crystal & space group & expt. & theory & result \\
\hline
BeSiAsP & Cc & - & r2SCAN & mean coefficient of linear thermal expansion at 100 K 0.9 10⁻⁶/K; mean coefficient of linear thermal expansion at 200 K 3.4 10⁻⁶/K; mean coefficient of linear thermal expansion at 300 K 5.0 10⁻⁶/K; mean coefficient of linear thermal expansion at 400 K 5.9 10⁻⁶/K; mean coefficient of linear thermal expansion at 500 K 6.3 10⁻⁶/K; mean coefficient of linear thermal expansion at 700 K 6.8 10⁻⁶/K \\
Mg2GeO4 & Pnma & - & r2SCAN & mean coefficient of linear thermal expansion at 100 K 3.1 10⁻⁶/K; mean coefficient of linear thermal expansion at 200 K 7.5 10⁻⁶/K; mean coefficient of linear thermal expansion at 300 K 9.7 10⁻⁶/K; mean coefficient of linear thermal expansion at 400 K 10.8 10⁻⁶/K; mean coefficient of linear thermal expansion at 500 K 11.4 10⁻⁶/K; mean coefficient of linear thermal expansion at 700 K 12.0 10⁻⁶/K \\
V3SiC & Cmcm & - & r2SCAN & mean coefficient of linear thermal expansion at 100 K 2.7 10⁻⁶/K; mean coefficient of linear thermal expansion at 200 K 5.7 10⁻⁶/K; mean coefficient of linear thermal expansion at 300 K 7.1 10⁻⁶/K; mean coefficient of linear thermal expansion at 400 K 7.8 10⁻⁶/K; mean coefficient of linear thermal expansion at 500 K 8.2 10⁻⁶/K; mean coefficient of linear thermal expansion at 700 K 8.6 10⁻⁶/K \\
LuWO4 & P2/c & - & r2SCAN+U & mean coefficient of linear thermal expansion at 100 K 3.4 10⁻⁶/K; mean coefficient of linear thermal expansion at 200 K 5.8 10⁻⁶/K; mean coefficient of linear thermal expansion at 300 K 7.0 10⁻⁶/K; mean coefficient of linear thermal expansion at 400 K 7.6 10⁻⁶/K; mean coefficient of linear thermal expansion at 500 K 8.0 10⁻⁶/K; mean coefficient of linear thermal expansion at 700 K 8.3 10⁻⁶/K \\
CdInPS & R3m & - & r2SCAN+rVV10 & mean coefficient of linear thermal expansion at 1000 K 5.3 10⁻⁶/K; mean coefficient of linear thermal expansion at 1300 K 5.3 10⁻⁶/K \\
GaAlO3 & R32 & - & r2SCAN & mean coefficient of linear thermal expansion at 1000 K 8.8 10⁻⁶/K; mean coefficient of linear thermal expansion at 1300 K 9.0 10⁻⁶/K \\
rock-salt YN & Fm-3m & - & r2SCAN & mean coefficient of linear thermal expansion at 100 K 4.1 10⁻⁶/K; mean coefficient of linear thermal expansion at 200 K 7.2 10⁻⁶/K; mean coefficient of linear thermal expansion at 300 K 8.5 10⁻⁶/K; mean coefficient of linear thermal expansion at 400 K 9.0 10⁻⁶/K; mean coefficient of linear thermal expansion at 500 K 9.3 10⁻⁶/K; mean coefficient of linear thermal expansion at 700 K 9.6 10⁻⁶/K \\
RuO2 & P42/mnm & linear thermal expansion coefficient 3.6 10⁻⁶/K (polycrystal, 293 K) & r2SCAN & mean coefficient of linear thermal expansion at 100 K 1.1 10⁻⁶/K; mean coefficient of linear thermal expansion at 200 K 3.1 10⁻⁶/K; mean coefficient of linear thermal expansion at 300 K 4.6 10⁻⁶/K; mean coefficient of linear thermal expansion at 400 K 5.4 10⁻⁶/K; mean coefficient of linear thermal expansion at 500 K 5.9 10⁻⁶/K; mean coefficient of linear thermal expansion at 700 K 6.3 10⁻⁶/K \\
C11b molybdenum digermanide & - & - & r2SCAN & mean coefficient of linear thermal expansion at 100 K 5.7 10⁻⁶/K; mean coefficient of linear thermal expansion at 200 K 8.6 10⁻⁶/K; mean coefficient of linear thermal expansion at 300 K 9.4 10⁻⁶/K; mean coefficient of linear thermal expansion at 400 K 9.7 10⁻⁶/K; mean coefficient of linear thermal expansion at 500 K 9.9 10⁻⁶/K; mean coefficient of linear thermal expansion at 700 K 10.1 10⁻⁶/K \\
ordered In0.25Al0.75P & P-43m & - & r2SCAN & mean coefficient of linear thermal expansion at 100 K 0.3 10⁻⁶/K; mean coefficient of linear thermal expansion at 200 K 2.7 10⁻⁶/K; mean coefficient of linear thermal expansion at 300 K 3.9 10⁻⁶/K; mean coefficient of linear thermal expansion at 400 K 4.5 10⁻⁶/K; mean coefficient of linear thermal expansion at 500 K 4.8 10⁻⁶/K; mean coefficient of linear thermal expansion at 700 K 5.1 10⁻⁶/K \\
NiTi2O5 & Cmcm & - & r2SCAN+U & mean coefficient of linear thermal expansion at 1300 K 8.9 10⁻⁶/K \\
ordered In0.875Al0.125Sb & F-43m & - & r2SCAN+rVV10 & mean coefficient of linear thermal expansion at 1000 K 5.6 10⁻⁶/K; mean coefficient of linear thermal expansion at 1300 K 5.6 10⁻⁶/K \\
MgZn7Se8 & F-43m & - & r2SCAN & mean coefficient of linear thermal expansion at 100 K 3.8 10⁻⁶/K; mean coefficient of linear thermal expansion at 200 K 6.9 10⁻⁶/K; mean coefficient of linear thermal expansion at 300 K 7.8 10⁻⁶/K; mean coefficient of linear thermal expansion at 400 K 8.1 10⁻⁶/K; mean coefficient of linear thermal expansion at 500 K 8.2 10⁻⁶/K; mean coefficient of linear thermal expansion at 700 K 8.4 10⁻⁶/K \\
ordered Sc0.25Al0.75N & Cm & - & r2SCAN & mean coefficient of linear thermal expansion at 1300 K 5.9 10⁻⁶/K \\
LiNbO3-type zinc metastannate & R3c & - & r2SCAN & mean coefficient of linear thermal expansion at 1000 K 9.2 10⁻⁶/K; mean coefficient of linear thermal expansion at 1300 K 9.3 10⁻⁶/K \\
Ti5Al2C3 MAX phase & - & - & r2SCAN & mean coefficient of linear thermal expansion at 100 K 2.4 10⁻⁶/K; mean coefficient of linear thermal expansion at 200 K 5.2 10⁻⁶/K; mean coefficient of linear thermal expansion at 300 K 6.6 10⁻⁶/K; mean coefficient of linear thermal expansion at 400 K 7.3 10⁻⁶/K; mean coefficient of linear thermal expansion at 500 K 7.7 10⁻⁶/K; mean coefficient of linear thermal expansion at 700 K 8.0 10⁻⁶/K \\